Simulation summary

[r²SCAN] Mg_Cu at the (211) twin boundary in θ-CuAl2, solute replacing Cu at 0.7 Å from the GB plane, coverage of 1 atom per 0.74 nm² (remark: not checked against measurements; a lower, rearranged form isn't counted): impurity segregation energy with respect to a substitutional lattice site in bulk CuAl2 (negative if bound) = -0.71 eV
[LAK on r2SCAN geometries] amorphous InGaZnO4, O atom (bonded to 2 Ga and 1 Zn; 3.68 Å from the defect) at an O vacancy (charge +2; the missing O was bonded to 1 Ga and 2 Zn; nearest metals Zn at 1.9 Å, Ga at 2.1 Å, Zn at 2.6 Å, Zn at 2.8 Å and Zn at 3.3 Å) (remark: such values missed their lab check; a learned potential made the glass): ¹⁷O NMR quadrupolar coupling parameter C_Q = 3.27 MHz
[RPBE ΔSCF on r2SCAN+rVV10 geometries] bare Ru(0001) slab, Ru atom (bonded to 8 C, and to 3 Ru of the surface) of intact adsorbed (benzene)(1,3-cyclohexadiene)ruthenium, adsorbed at an areal density of 0.99/nm² (remark: its lab check passed, but had no case like this; partly dissociated, with a bond stretched by over 18%; at best metastable, as a reacted form is lower; less sure for a transition metal in a compound): BE(Ru 3d5/2) relative to the Fermi edge with single-line experimental calibration = 280.03 eV, E_B(Ru 3d5/2) − E_B(substrate Ru 3d5/2) = 0.03 eV
[r²SCAN] diamond-cubic Ge (Fd-3m), N on Ge's site, at the measured lattice, charge -1 (remark: such values missed their lab check; one k-point can split like atoms by about 0.3 eV): initial-state Ge 2p core-level shift (CLS) in binding energy vs. pristine bulk, mean over 3 atoms 1.9 Å from the defect centre = 0.29 eV, Ge 2p XPS binding energy shift from the pristine host (initial-state approximation, one atom 3.1 Å away from the defect center) = -0.98 eV, initial-state Ge 2p core-level shift (CLS) in binding energy vs. pristine bulk, mean over 2 atoms 3.3 Å from the defect centre = -0.28 eV, Ge 2p XPS binding energy shift from the pristine host (initial-state approximation, one atom 3.4 Å away from the defect center) = -0.28 eV, initial-state Ge 2p core-level shift (CLS) in binding energy vs. pristine bulk, mean over 6 atoms 3.9 Å from the defect centre = -0.05 eV, initial-state Ge 2p core-level shift (CLS) in binding energy vs. pristine bulk, mean over 2 atoms 4.0 Å from the defect centre = -0.21 eV
[r²SCAN] GaN (P63mc), ordered alloy with In on 1 of 4 Ga sites, wurtzite structure, neutral Ga3InN4 cell of symmetry P3m1, In fills whole (0001) planes: average lattice parameter a referred to the host unit cell = 3.270 angstrom, average c-axis length normalized to the host unit cell = 5.364 angstrom, volume change per In atom relative to the pure host = 8.0 Å^3
[r2SCAN+rVV10] a-MgSiO3, one H2 molecule, most stable location in one simulation box, center-to-nearest-atom distance in undisturbed glass: 2.36 Å, shortest contact: H···O 2.32 Å (remark: not checked against measurements; a learned potential made the glass): incorporation energy relative to the isolated gas species (negative if bound) = 0.03 eV, solution-energy zero-point correction ΔE_ZPE = 0.14 eV
[RPBE//rev-vdW-DF2] CH3Br on Mo(321) (remark: the same calculation in rev-vdW-DF2 missed its lab check on binding energies): Gibbs free energy change on adsorption (harmonic) at 200 °C and 10 Pa = 0.68 eV, Gibbs free energy change on adsorption (harmonic) at 300 °C and 10 Pa = 0.89 eV, Gibbs free energy change on adsorption (harmonic) at 400 °C and 10 Pa = 1.11 eV
[r2SCAN-D4//PBE0-D3(BJ)] gas-phase reaction CH3CH(CH3)NC(CH3)NC(CH3)CH3 → CH3C(CH3)NC(CH3)NH + CH3CHCH2 (remark: not checked against measurements): ΔH_rxn at 298 K = 84.3 kJ/mol
[r2SCAN+rVV10] Si(111), with one H on each top Si atom, etch step (*Si)3SiCl + Cl2(g) → (*Si)2SiCl2 + *SiCl (Cl2 breaking the Si-Si back bond), 1.15 nm² cell (remark: this method missed its lab check on barriers; a ligand bridges two atoms, which the equation doesn't show; a lower path may exist; other bonds change too): reverse reaction barrier = 1.06 eV
[ωB97M-V//ωB97X-D3(BJ)] gaseous iPr-fmd, name: the neutral radical of the N,N'-diisopropylformamidinato ligand (remark: not checked against measurements): vertical ionisation energy (VIE) = 8.89 eV, IP_ad (cation rearranges during geometry optimization) = 5.61 eV, EA_v = 1.81 eV, vertical detachment energy of the anion = 2.08 eV
[r2SCAN+rVV10] amorphous SiO2 with an OH coverage of 4.1 nm⁻², etch step (*O)2SiF(OH) + HF(g) + H2O(g) → (*O)SiF2(OH) + *OH + H2O(g) (HF breaking the Si-O back bond, with H2O as the proton's relay), Si site with initial d(Si–F) = 1.59 Å and d(Si–O) = 1.59, 1.61, 1.63 Å, 1.45 nm² supercell (remark: this method missed its lab check on barriers; a better way to the gas may need less; one patch of a glass that a learned potential made; one site of one small amorphous model; the reference surface relaxed to a lower form; the surface is metastable, as it has a lower form): effective barrier including desorption, defined as the largest rise from any state to a later state = 0.99 eV
[HSE06] oxygen vacancy in amorphous In–Ga–Zn–O (In:Ga:Zn = 1:2:1), average over sites (remark: a learned potential made the glass; probably too shallow; leaves out levels buried in the valence band, so may be too shallow): E_KS − E_CBM for the filled defect level, q = 0 = -1.76 eV